First-principles data

| formula | space group | functional | total magnetic moment per atom [μB per atom] |
|---|---|---|---|
| orthorhombic SrCaNi<sub>2</sub>H<sub>6</sub> | Amm2, No. 38 | DFT-r2SCAN | 0.00 |
| trigonal HgGe<sub>4</sub>Te<sub>5</sub> | P3m1, No. 156 | r²SCAN+rVV10 | 0.00 |
| monoclinic MgSc<sub>2</sub>Hf<sub>2</sub>TiN<sub>6</sub> | C2/m, No. 12 | DFT-r2SCAN | 0.00 |
| trigonal CaBe<sub>2</sub>As<sub>2</sub> | P-3m1, No. 164 | DFT-r2SCAN | 0.00 |
| trigonal Ca<sub>3</sub>Rh<sub>5</sub>In | P-3m1, No. 164 | DFT-r2SCAN | 0.00 |
| tetragonal Li<sub>3</sub>CaHf<sub>8</sub>Zr<sub>4</sub>N<sub>16</sub> | I4/mmm, No. 139 | DFT-r2SCAN | 0.00 |
| tetragonal Y<sub>15</sub>Bi<sub>4</sub>Mg<sub>5</sub>AsSe<sub>15</sub> | P4/mmm, No. 123 | r²SCAN+rVV10 | 0.00 |
| triclinic Sc<sub>3</sub>AlTa<sub>4</sub>O<sub>16</sub> | P-1, No. 2 | r²SCANh | 0.00 |